Calculated properties

1. inward diffusion of P at the Si/Ti-terminated Ti5Si3(0001) surface, 2.1 P atoms/nm², from its most stable site up to 2.15 Å deep to that 2.15 to 4.3 Å deep: BEEF-vdW + harmonic transition-state theory on rescaled rev-vdW-DF2 geometries and vibrations (remark: not checked against measurements) decimal logarithm of the rate constant k in reciprocal seconds at 200 °C -23.5, decimal logarithm of the rate constant k in reciprocal seconds at 300 °C -17.1, decimal logarithm of the rate constant k in reciprocal seconds at 400 °C -12.7